Calculated properties

non-defective Hf-O bond near the HfO2-on-Si(001) interface, 1.7 Å into the amorphous HfO2 from interface 1, the upper (001) face of Si against HfO2, total charge 0, reaction: Hf-O + NH3 → Hf-NH2 + H-O by r²SCAN+rVV10 (remark: one path at one site in one model; the bonds that change differ from those named; not checked against measurements) → energy of the initial state relative to the neutral site alone and NH3 in the gas 0.70 eV, energy of the transition state relative to the neutral site alone and NH3 in the gas 2.19 eV, energy of the final state relative to the neutral site alone and NH3 in the gas 1.70 eV